Simulation summary

4H-SiC (P6_3mc), O_C defect, 4H, hexagonal carbon site, +2 charge state, defect density 1e20 cm⁻³, electron-phonon scattering neglected by PBEsol (partly with r2SCAN force constants) + T-matrix and Boltzmann transport (remark: the same calculation in r2SCAN missed its lab check on dopants that give free carriers; the defect's scattering is probably a little low) -> average inverse relaxation time for phonon-defect scattering at 2 THz 0.15 ns⁻¹, average inverse relaxation time for phonon-defect scattering at 3 THz 0.95 ns⁻¹, average inverse relaxation time for phonon-defect scattering at 4 THz 4.5 ns⁻¹, average inverse relaxation time for phonon-defect scattering at 6 THz 160 ns⁻¹, average inverse relaxation time for phonon-defect scattering at 8 THz 55 ns⁻¹, average inverse relaxation time for phonon-defect scattering at 12 THz 55 ns⁻¹